monoclinic BiK5O5 (C2/m) by MACE-MPA-0 (machine-learned potential) => Voigt–Reuss–Hill shear modulus 20.01 GPa, Young's modulus (Voigt–Reuss–Hill average) 49.80 GPa, Hill-averaged Poisson ratio 0.245, polycrystalline longitudinal elastic wave velocity v_l 4.039 km s⁻¹, v_t (polycrystal) 2.348 km s⁻¹, elastic-constant Debye temperature T_D 285.0 K